Simulation summary

AgGa3As2Te2 (P-4m2) was studied in PET-MAD-S 1.6 (machine-learned potential), where its minimum optical phonon frequency ω_min at the Γ point (imaginary modes negative) equals 32.66 cm^-1.

Within EAM (force field), Au2Pb (Fd-3m) (-1.5% (001) biaxial strain) is found to have a minimum optical phonon frequency ω_min at the Γ point (imaginary modes negative) of 44.50 cm^-1.

Co8NiIr (P3m1) was studied in PET-OMat-S (machine-learned potential), where its minimum optical phonon frequency ω_min at the Γ point (imaginary modes negative) equals 42.86 cm^-1.

Cd4HgS4Te (Imm2) was studied in DFT-r2SCAN, where its minimum optical phonon frequency ω_min at the Γ point (imaginary modes negative) equals 26.82 cm^-1.

MnCo2Zn (Fm-3m) was studied in PET-OMat-S (machine-learned potential), where its minimum optical phonon frequency ω_min at the Γ point (imaginary modes negative) equals 207.4 cm^-1.

Mg2Zr2AgPdIn2 (P-4m2) was studied in SevenNet-l3i5 (machine-learned potential), where its minimum optical phonon frequency ω_min at the Γ point (imaginary modes negative) equals -33.88 cm^-1.

Within MACE-MPA-0 (machine-learned potential), ordered Hf0.5Ti0.5Si2C3 (Cm) is found to have a minimum optical phonon frequency ω_min at the Γ point (imaginary modes negative) of 104.4 cm^-1.

Within rVV10, C26H28N4O2 (P21/c) is found to have a minimum optical phonon frequency ω_min at the Γ point (imaginary modes negative) of 29.28 cm^-1.

Within PET-MAD-S 1.6 (machine-learned potential), Cs2WCl4I2 (I4/mmm) is found to have a minimum optical phonon frequency ω_min at the Γ point (imaginary modes negative) of 27.09 cm^-1.

Within MACE-MPA-0 (machine-learned potential), RhAgRu6 (P2/m) is found to have a minimum optical phonon frequency ω_min at the Γ point (imaginary modes negative) of 51.14 cm^-1.

Within PET-OMat-S (machine-learned potential), RbMg3CdP3 (Pmm2) is found to have a minimum optical phonon frequency ω_min at the Γ point (imaginary modes negative) of 35.86 cm^-1.

Within DFT-PBEsol, Ge2SiN4 (Fd-3m) is found to have a minimum optical phonon frequency ω_min at the Γ point (imaginary modes negative) of 142.9 cm^-1, an ε_∞ (isotropic average) of 6.316, a long-wavelength index of refraction (isotropic average) of 2.513 and an optical anisotropy Δn (n_e − n_o) of 0.000.